[r2SCAN+rVV10] monoclinic TaW2ZrSe5S3 (Pm): D(E) averaged from about 0.4 eV below to about 0.4 eV above E_F = 0.427 states/eV per atom
[PBE] Cr2AsSb (P-6m2): D(E) averaged from about 0.2 eV below to about 0.2 eV above E_F = 0.647 states/eV per atom, average electron speed at the Fermi level = 4.079 10⁵ m/s, spin polarization near the Fermi level = 32.07 %, largest local magnetic moment (spin contribution) = 2.739 Bohr magnetons
[PBEsol] trigonal Nb2CN (P3m1): lattice parameter a = 3.266 Å, cell length c = 5.778 Å, ρ_calc = 6.592 g/cm^3, average nearest-neighbor distance = 2.018 Å, shortest interatomic contact = 2.016 Å
[PET-OMAD-S (machine-learned potential)] trigonal MoW2O9 (P-3m1) (remark: doubtful: the cell and its end members may not have kept one structure): E_mix (ref. WO3 and MoO3, both Pm-3m) = 1.283 meV atom⁻¹
[PBEsol] monoclinic HfTiS2Se2 (Pm) (remark: doubtful): D(E) averaged from about 0.2 eV below to about 0.2 eV above E_F = 0.136 states/eV per atom
[LDA] trigonal AuGaTe2 (P3m1) (remark: doubtful: it includes the strain energy of another functional's geometry): enthalpy of formation = 0.05 eV/atom
[PBEsol] orthorhombic elemental silver (Cmcm): D(E) averaged from about 0.4 eV below to about 0.4 eV above E_F = 0.265 states/eV per atom, isotropically averaged Drude plasma energy = 9.078 eV, product of resistivity and electron mean free path, averaged over directions = 8.249 10⁻¹⁶ Ω m²; vs lab value: Ag (Fm-3m): plasma energy = 9 eV
[PBEsol] Al4HfZrC5 (R3m), neutral C vacancy (site 1 of 5), 33-atom cell, from the pure elements: E_form = 0.93 eV
[PBE] marcasite-type FeSe2 (Pnnm), (010) surface, 8.7 Å film (remark: doubtful): electron work function = 4.98 eV
[r2SCAN] trigonal GaAlNAs(11-20) surface (P3m1), 5.4 Å thick layer: electron affinity = 4.47 eV
[rigid-ion Morse (force field)] tetragonal zinc(II) oxide(100) surface (P42/mnm), 11.1 Å thick layer: surface energy γ = 0.96 J/m^2
[LDA+U] O1-NiO2 (P-3m1), sheet, 4 layers: ionization potential = 8.72 eV
[MACE-MPA-0 (machine-learned potential)] BaSr2Ti3O9 (P3m1): G_VRH = 58.79 GPa, E_Hill = 151.8 GPa, max. Γ phonon freq. (computed cell) = 797.9 cm⁻¹, E_mix (ref. BaTiO3 and SrTiO3, both R3m) = 5.476 meV atom⁻¹, Poisson's ratio (Hill) = 0.291, polycrystalline longitudinal sound velocity = 6.181 km s⁻¹
[PBEsol] orthorhombic Cs2SnBr3Cl3 (Fmm2): G_VRH = 6.19 GPa, E_Hill = 15.64 GPa, max. Γ phonon freq. (computed cell) = 282.2 cm⁻¹, E_mix (ref. Cs2SnCl6 and Cs2SnBr6, both Fm-3m) = 4.062 meV atom⁻¹, Poisson's ratio (Hill) = 0.263, polycrystalline longitudinal sound velocity = 2.175 km s⁻¹
[LDA] orthorhombic Ga4PAs2Sb (Pmm2) (remark: doubtful: the gap is so narrow that the bands may be inverted): CBM effective mass = 0.03 mₑ
[mBJ] Si6Ge5Sn (P3m1), neutral Si vacancy (site 2 of 6), 36-atom cell: largest local magnetic moment (spin contribution) = 0.000 Bohr magnetons